Computed values

When aluminium orthophosphate (AlPO4) (I-43m) is calculated with r2SCAN meta-GGA, the theoretical smallest direct gap is 6.27 eV.